Computed values

GFN1-xTB (tight binding) gives Pb<sub>3</sub>HgTe<sub>4</sub> in R-3m, no. 166 a frequency of the lowest Γ-point optical mode (negative values denote imaginary frequencies) of 57.07 cm^-1.
GGA-PBEsol predicts that VZrCN in R3m, no. 160 has a frequency of the lowest Γ-point optical mode (negative values denote imaginary frequencies) of 168.0 cm^-1.
GGA-PBEsol gives MgHg3SeTe3 in R3m a frequency of the lowest Γ-point optical mode (negative values denote imaginary frequencies) of 18.04 cm^-1.
GGA-PBEsol predicts that Hf<sub>6</sub>AlGa<sub>2</sub>N<sub>3</sub> in C2/m, no. 12 has a frequency of the lowest Γ-point optical mode (negative values denote imaginary frequencies) of 86.91 cm^-1.
SevenNet-l3i5 (machine-learned potential) gives Co<sub>4</sub>NiSi<sub>5</sub> in P4/m, no. 83 a frequency of the lowest Γ-point optical mode (negative values denote imaginary frequencies) of 17.68 cm^-1.
GGA-PBEsol gives Hf<sub>4</sub>FeIr<sub>3</sub> in I4/mmm, no. 139 a frequency of the lowest Γ-point optical mode (negative values denote imaginary frequencies) of 80.98 cm^-1.
BEEF-vdW predicts that Ba4CuAuSb2 in P4/mmm has a frequency of the lowest Γ-point optical mode (negative values denote imaginary frequencies) of 38.56 cm^-1.
PET-OMat-S (machine-learned potential) gives TiPdNi<sub>4</sub> in F-43m, no. 216 a frequency of the lowest Γ-point optical mode (negative values denote imaginary frequencies) of 89.24 cm^-1.
GGA-PBEsol gives wurtzite HgTe in P63mc (on the lattice of CdTe) a frequency of the lowest Γ-point optical mode (negative values denote imaginary frequencies) of 15.85 cm^-1.
HSE predicts that YRu2Zn3 in P6/mmm has a frequency of the lowest Γ-point optical mode (negative values denote imaginary frequencies) of 90.05 cm^-1.
SevenNet-l3i5 (machine-learned potential) predicts that SiW<sub>2</sub>AlC<sub>2</sub> in P6<sub>3</sub>/mmc, no. 194 has a frequency of the lowest Γ-point optical mode (negative values denote imaginary frequencies) of -349.7 cm^-1.
PET-MAD-S 1.6 (machine-learned potential) predicts that K2CdGeSe4 in I-4 has a frequency of the lowest Γ-point optical mode (negative values denote imaginary frequencies) of 36.81 cm^-1.
PET-MAD-S 1.6 (machine-learned potential) gives Mo<sub>6</sub>SnGe in P4/mmm, no. 123 a frequency of the lowest Γ-point optical mode (negative values denote imaginary frequencies) of 68.73 cm^-1.
MACE-MPA-0 (machine-learned potential) gives Os<sub>2</sub>Co<sub>3</sub>Ge in P-3m1, no. 164 a frequency of the lowest Γ-point optical mode (negative values denote imaginary frequencies) of -105.1 cm^-1.
r²SCAN gives Al<sub>2</sub>ZrO<sub>5</sub> in Cmcm, no. 63 a frequency of the lowest Γ-point optical mode (negative values denote imaginary frequencies) of -55.46 cm^-1, a mean electronic dielectric constant ε<sub>∞</sub> of 3.441 and a long-wavelength refractive index n<sub>∞</sub> averaged over polarisation directions of 1.855.
MACE-MPA-0 (machine-learned potential) predicts that Rb<sub>2</sub>Ag<sub>2</sub>HfSe<sub>4</sub> in C222, no. 21 has a frequency of the lowest Γ-point optical mode (negative values denote imaginary frequencies) of 25.90 cm^-1.
optB86b-vdW gives Au<sub>2</sub>NiSn in P4/mmm, no. 123 a frequency of the lowest Γ-point optical mode (negative values denote imaginary frequencies) of 21.46 cm^-1.
GGA-PBEsol predicts that InScN<sub>2</sub> in P-3m1, no. 164 has a frequency of the lowest Γ-point optical mode (negative values denote imaginary frequencies) of 112.9 cm^-1.
PET-OMAD-S (machine-learned potential) gives Sn<sub>3</sub>Pb<sub>4</sub>Si<sub>3</sub> in Imm2, no. 44 a frequency of the lowest Γ-point optical mode (negative values denote imaginary frequencies) of 16.79 cm^-1.
HSE06+D3(BJ) predicts that CaRuAs in P4/nmm has a frequency of the lowest Γ-point optical mode (negative values denote imaginary frequencies) of 150.8 cm^-1.
SevenNet-0 (machine-learned potential) predicts that CaMg<sub>2</sub>AgSi in I4mm, no. 107 has a frequency of the lowest Γ-point optical mode (negative values denote imaginary frequencies) of 95.67 cm^-1.
rVV10 gives Ge<sub>2</sub>H<sub>12</sub>Ga<sub>2</sub>N<sub>2</sub> in P2<sub>1</sub>/c, no. 14 a frequency of the lowest Γ-point optical mode (negative values denote imaginary frequencies) of 24.01 cm^-1.
r²SCAN gives Cd5BeSe4Te2 in P3m1 a frequency of the lowest Γ-point optical mode (negative values denote imaginary frequencies) of 19.15 cm^-1.
PET-OMat-S (machine-learned potential) predicts that Nb<sub>2</sub>Co<sub>3</sub>Sn<sub>2</sub> in R3m, no. 160 has a frequency of the lowest Γ-point optical mode (negative values denote imaginary frequencies) of 91.54 cm^-1.
MACE-MPA-0 (machine-learned potential) predicts that CdTa<sub>2</sub>O<sub>6</sub> in C2/m, no. 12 has a frequency of the lowest Γ-point optical mode (negative values denote imaginary frequencies) of 80.96 cm^-1.
HSE gives MgScRhPt in F-43m a frequency of the lowest Γ-point optical mode (negative values denote imaginary frequencies) of 139.0 cm^-1.
PET-OMat-S (machine-learned potential) predicts that Ti<sub>5</sub>Al<sub>2</sub>C<sub>2</sub>N in R-3m, no. 166 has a frequency of the lowest Γ-point optical mode (negative values denote imaginary frequencies) of 84.89 cm^-1.
MACE-MPA-0 (machine-learned potential) predicts that YS<sub>2</sub> in C2/m, no. 12 has a frequency of the lowest Γ-point optical mode (negative values denote imaginary frequencies) of 81.37 cm^-1.
PET-MAD-S 1.6 (machine-learned potential) gives Au<sub>2</sub>CuPbTe<sub>4</sub> in I-42m, no. 121 a frequency of the lowest Γ-point optical mode (negative values denote imaginary frequencies) of 27.96 cm^-1.
PET-OMat-S (machine-learned potential) gives Zr<sub>4</sub>HfWN<sub>6</sub> in C2/m, no. 12 a frequency of the lowest Γ-point optical mode (negative values denote imaginary frequencies) of 85.93 cm^-1.
GGA-PBEsol gives FeNi<sub>7</sub>B<sub>4</sub> in Cmm2, no. 35 a frequency of the lowest Γ-point optical mode (negative values denote imaginary frequencies) of 128.8 cm^-1.
PET-OMAD-S (machine-learned potential) gives CaAl<sub>2</sub>Te<sub>4</sub> in P-42m, no. 111 a frequency of the lowest Γ-point optical mode (negative values denote imaginary frequencies) of 49.54 cm^-1.